GaI3 (Cmcm): theory against experiment

Formation energy. Calculations give -0.492 eV/atom with r2SCAN+D4. Experiment gives -239.3 kJ/mol, or -0.62 eV/atom (formation enthalpy, 298.15 K).